First-principles data

formula	space group	functional	result
cubic ZnLi$_{10}$P$_4$	No. 215	DFT-r2SCAN	volumetric mass density 2.10 g cm⁻³; energy relative to competing phases 39 meV per atom; cohesive energy E$_c$ 2.78 eV per atom
orthorhombic CuBa$_2$O$_3$	No. 63	r2SCAN+U	net magnetic moment μ 0.0 Bohr magnetons per atom
(111) AsNa₄Sc surface	#129	DFT-r2SCAN	surface energy γ 0.3 J/m²
TaVP4	C2/m	DFT-r2SCAN	atomic volume 15 Å³/atom